compound  system  theory  shortest adsorbate-surface Rh-Rh bond length [Å]
atomic Rh adsorbed on Rh(111) precovered with 9.9 AlCl per nm²  periodic surface cell of 1.01 square nanometres  rev-vdW-DF2  2.60